Simulation summary

compound, symmetry, case, functional, remark, result
gaseous CdS, -, name: cadmium monosulfide, binary-encounter-Bethe (BEB) theory on Hartree-Fock orbitals with an ωB97M-V threshold, not checked against measurements, electron collisional ionisation rate coefficient in a Maxwellian plasma with kT_e = 2 eV 1.3e-15 m³/s; electron collisional ionisation rate coefficient in a Maxwellian plasma with kT_e = 3 eV 6.9e-15 m³/s; electron collisional ionisation rate coefficient in a Maxwellian plasma with kT_e = 5 eV 2.9e-14 m³/s; electron collisional ionisation rate coefficient in a Maxwellian plasma with kT_e = 10 eV 1e-13 m³/s
dissociation of adsorbed CH₃CNHCH into adsorbed CH₃CNHC and H on Ru(10-15), -, -, rev-vdW-DF2, not checked against measurements, reaction energy with each species adsorbed separately -0.71 eV
N₂_ads → 2 N_ads on Ir(111) (NH precoverage = 3.9 nm⁻²), -, 1.03 nm² surface supercell, RPBE//rev-vdW-DF2, not checked against measurements; the layer rearranges into a lower form than its reference; the search may have missed a lower arrangement of the layer, reaction energy with each species adsorbed separately 0.81 eV
aqueous [IrCl4(H2O)2]⁻, -, "octahedral, singlet", ωB97M-V/SMD//B3LYP-D4 with no outer waters, -, lowest Ir–Cl Wiberg bond index 0.46; largest WBI among the Ir–Cl bonds 0.57; iridium–water Wiberg bond order (WBO) 0.29
reaction TiBr4* + Si* → TiBr3* + SiBr* on Si-terminated C54-TiSi2(111) precovered with 8.8 Si per nm², -, 1.36 nm² surface supercell, harmonic transition-state theory on RPBE//rev-vdW-DF2, "may be too fast, as any rise to the separated fragments isn't counted", "lg(k_f/s⁻¹) at 200 °C, site-normalised, unit coverages 1.1; lg(k_f/s⁻¹) at 300 °C, site-normalised, unit coverages 3.0; lg(k_f/s⁻¹) at 400 °C, site-normalised, unit coverages 4.4"
2H-phase MoSe₂ (P63/mmc) with 2.08% P-for-Se substitution (dopant concentration 6.7×10²⁰ cm⁻³), -, "layered bulk, periodic dopants (q = 0), undoped r2SCAN+rVV10 cell, w/o SOC", r2SCAN on r2SCAN+rVV10 geometries, not checked against measurements; the sampled k-points may miss some valleys, valence band maximum relative to the Fermi level in the undoped crystal with the same hole density and a uniform neutralising background 0.285 eV
amorphous Zr2Al2O7, -, "reaction Al-O + HF → Al-F + H-O of one molecule with one Al-O bond, at one 1.75 Å bond picked for a low transition state, with the attacked Al bonded to 4 O, and the leaving O to 2 Al and 1 Zr at angles of 108° and 112° to the bond", r2SCAN+rVV10, a learned potential made the glass; other bonds change too; the molecule falls apart with no barrier; the attacked bond doesn't fully break, zero-point energy correction to the reaction energy (relative to the free gas and the empty glass) 0.12 eV
the gas-phase dissociative electron attachment e⁻ + ZrF2(NMe2) → ZrF(NMe2)⁻ + F, -, -, r2SCAN-D4//ωB97X-D3(BJ), not checked against measurements, thermochemical threshold at 0 K 6.43 eV
an O vacancy in amorphous In-Ga-Zn oxide (In:Ga:Zn = 2:1:1), -, -, HSE06 (relaxed in HSE06), "a learned potential made the glass; not checked against measurements; the RPA puts such levels lower in energy; some of its traps are shallow in r2SCAN, and may ionise in a larger cell", "site-to-site standard deviation of the +2/0 thermodynamic transition level 0.35 eV; transition energy E(+2/0), standard deviation over sites, after any downhill jump in each charge state 0.32 eV; standard deviation across sites of the ε(+2/0) level, with the +2 and 0 states at the same site 0.30 eV"
PtAl, "P2₁3, no. 198", "suspended 0.95 nm diameter [100]-oriented nanowire, wire stoichiometry Al₁₂Pt₁₂, 24 atoms in the 1D unit cell", RPBE on rescaled r2SCAN geometries, this method missed its lab check on elements' work functions, Φ 4.55 eV
"Mn–Ir pair (neutral atoms, isolated)", -, "lowest state found, impact parameter b = 0, vs. E_cm", scalar-relativistic PBE0, not checked against measurements, r_min at 300 eV 0.852 Å; r_min at 1000 eV 0.643 Å; r_min at 3000 eV 0.465 Å
indium gallium zinc oxide, "R3m, no. 160", interstitial K atom (Kᵢ), DD-RSH-CAM, a lower state may be missing; this method missed its lab check, highest stable charge q 1 e; lowest thermodynamically stable charge state 0.00 e
gaseous AlMe2(NEtMe), -, name: (ethylmethylamido)dimethylaluminium, ωB97X-D3(BJ), -, center-to-ligand Al-C separation 1.955 Å; Al–N separation 1.781 Å; C-Al-C bond angle 124 °; θ_C-Al-N 118 °
copper, "Fm-3m, no. 225", "atomic oxygen adsorbed on the (111) surface, O adsorbed in a threefold fcc hollow at the close-packed B step (triangular microfacet), coordinated to 2 edge and 1 terrace Cu, one adsorbate every 7.6 Å along the step, unreconstructed stepped (332) with 11.7 Å wide terraces", DFT-PBEsol, not checked against measurements, relative energy ΔE with respect to the most favorable terrace site -0.29 eV
gas-phase reaction W(CO)5(NCMe) → W(CO)4(NCMe) + CO, -, NCMe: acetonitrile, PBE0-D3(BJ), this method missed its lab check, "bond dissociation enthalpy, ΔH_298 186.1 kJ mol⁻¹; ΔS of reaction at T = 298 K and p = 1 bar 178 J/(mol K)"
2×1 reconstruction of the clean Si(001) surface, -, "reaction SiH2(g) → SiH2* (addition to dangling bonds; the Si atom bridges the two sites) at neighbouring atoms of two dimers in one row (bare Si and bare Si), surface cell area 2.36 nm²", r2SCAN+rVV10, "not checked against measurements; a state with two lone dangling bonds may have a lower, spin-polarized form; a structure isn't fully relaxed", ΔE_rxn from the separated reactants to the product -3.68 eV
pristine tetragonal SrTiO₃(001) with TiO₂ termination, -, "etch step *Ti + *OH + HBr(g) → *Ti-Br + H2O(g) (HBr turning OH into H2O, with its Br going to Ti; once the site has reacted with 1 HBr), surface unit cell of 1.21 nm²", transition-state theory on rev-vdW-DF2//r2SCAN+rVV10, not checked against measurements; a barrierless path may exist; the products lie above the transition state; the reference surface relaxed to a lower form, "log10 of the rate coefficient in s⁻¹ for crossing the activation barrier from the adsorbed state, 25 °C 9.3; log10 of the rate coefficient in s⁻¹ for crossing the activation barrier from the adsorbed state, 250 °C 10.8; log10 of the rate coefficient in s⁻¹ for crossing the activation barrier from the adsorbed state, 600 °C 11.7"
AlCl₃ adsorbed on a bare TiC(100) slab, -, molecularly adsorbed at 0.82 per nm², rev-vdW-DF2, "the same calculation in r2SCAN+rVV10 missed its lab check; counts from the monomer, though the vapour can be largely dimers", E_ad (negative values indicate attraction to the surface) -2.33 eV
gas-phase bond cleavage in NbF₂⁻ yielding NbF + F⁻, -, -, ωB97M-V//ωB97X-D3(BJ), not checked against measurements, dissociation energy D_0 4.36 eV
Ag(111) with a terrace Br density of 0.9 per nm², -, "etch step *AgBr + *Br → AgBr2(g) (the Ag is an adatom, and takes Br from the terrace), surface unit cell of 1.15 nm²", rev-vdW-DF2//r2SCAN+rVV10, not checked against measurements; its electronic state is in doubt; the open-shell product is less sure, "E_a,overall (largest rise from any state to a later one, incl. desorption) 3.07 eV"
low-cristobalite SiO₂(101) carrying 4.9 single silanol (≡Si–OH) sites per nm², -, "etch step (*O)2SiF2 + CH3F(g) → (*O)SiF3 + *OCH3 (CH3F breaking the Si-O back bond; once the site has reacted with 1 HF), 1.63 nm² supercell", HSE06-D3(BJ)//r2SCAN+rVV10, not checked against measurements, E_ads = E(surface + reactant) − E(surface) − E(reactant) -0.42 eV; reaction energy ΔE_r (product relative to isolated reactants) -0.20 eV
gallium phosphide, -, "missing P atom (V_{P}), charge -2, spin 1/2, about C2 symmetry, nucleus: Ga with 3 P at 2.39 to 2.58 Å and 1 Ga at 2.73 Å, 3.25 Å from the atom with the most spin, mean of 2 alike", r2SCAN on HSE06 geometries, this charge is never the stable one, integrated spin magnetization in the atom's Voronoi volume 0.070 electrons
Co in the symmetric tilt Σ3(111)/[1-10] GB of fcc Rh, -, solute coverage of one atom per 0.75 nm², RPBE, only its sign in r2SCAN was checked against measurements, "ΔW_sep per solute atom (Rice-Wang), solute at the most stable site of either fracture surface, negative for embrittlement -0.12 eV"
osmium, "P6₃/mmc, no. 194", "suspended 1.23 nm diameter [2-1-10]-oriented nanowire, temperature 300 K, axial current flow, 23 atoms in the 1D unit cell", DFT (r2SCAN), "not checked against measurements; magnetic here, unlike the bulk, perhaps spuriously; functionals differ widely on its moments; its moments gain little, and may vanish with more k-points", G_ball 21.0 G₀; ballistic conductance per unit cross-sectional area 1.38 ×10¹⁵ S/m²; bulk-normalized ballistic conductance per area 1.18; σ/σ_bulk in the constant relaxation time approximation with τ = τ_bulk 0.780; majority-spin ballistic conductance fraction G_maj/(G_maj + G_min) 51 %
the reaction SiH2OH* → SiHOH* + H* on Mo(111), -, -, rev-vdW-DF2, not checked against measurements, reaction energy with each species adsorbed separately -0.16 eV
Al, Fm-3m, "free-standing 0.95 nm diameter [111] nanowire, 31 atoms per repeat", DFT (r2SCAN), -, N(E_F) 0.641 states/(eV atom)
Sc-substituted polar orthorhombic Hf₀.₅Zr₀.₅O₂ with Sc on 18.8% of cation sites and 4.69% of the O sites vacant to compensate it, -, "unstressed, disorder represented by a single Hf₁₃Zr₁₃Sc₆O₆₁ quasirandom cell", r2SCAN+rVV10, not checked against measurements; the polar phase is strongly distorted; a more distorted form of the stress-free polar phase is lower, unit-cell parameter a 5.176 Å; lattice constant b 5.054 Å; c-axis lattice constant 5.077 Å
an isolated pair of neutral B and Cl atoms, -, "lowest electronic state found, head-on collision, by centre-of-mass energy", scalar-relativistic Hartree-Fock, not checked against measurements, r_min at 1000 eV 0.290 Å; r_min at 3000 eV 0.1619 Å
interstitial-type H defect near the boundary of non-crystalline Al₂O₃ on non-crystalline InGaZn₄O₇, -, "d = 2.2 Å from interface 1 into a-InGaZn₄O₇, bonding: 1 O (q = +1), 2 Ga (q = -1), E_F = VBM of a-InGaZn₄O₇, reference: molecular H₂", hybrid DFT (HSE06), one site in one model; not checked against measurements, "formation energy, charge state +1 -2.88 eV; formation energy, charge state 0 2.67 eV; formation energy, charge state -1 4.26 eV"
H-covered Ge(111), -, "reaction SnH4(g) + H* → SnH3* + H2(g) (exchange with a surface group; the two bonds swap partners) at a surface Ge atom, 1.25 nm² cell", r2SCAN+rVV10, -, "ZPE correction to the activation barrier, relative to the adsorbed state -0.06 eV; zero-point correction to E_TS, with the separated reactants as the zero of energy -0.03 eV; ZPE correction to the adsorption energy of the unreacted adsorbed state 0.03 eV"
Σ5 (310)[001] symmetric tilt coincidence-site-lattice boundary in CsCl-type RuAl with Mg occupying the Al site, -, solute coverage of one atom per 0.84 nm², RPBE, not checked against measurements, "ΔW_sep per solute atom (Rice-Wang), solute at the most stable site of either fracture surface, negative for embrittlement -0.35 eV"
reaction Ru(acac)3(g) → Ru(s) + 27/4 C(s) + 3 CO2(g) + 21/4 CH4(g), -, acac: acetylacetonate, rev-vdW-DF2, "this method missed its lab check, putting depositions too far uphill", reaction energy without zero-point or thermal corrections -4.47 eV; Gibbs free energy of reaction at 200 °C and 1 bar partial pressure of each gas -9.47 eV; Gibbs free energy of reaction at 300 °C and 1 bar partial pressure of each gas -10.40 eV; Gibbs free energy of reaction at 400 °C and 1 bar partial pressure of each gas -11.32 eV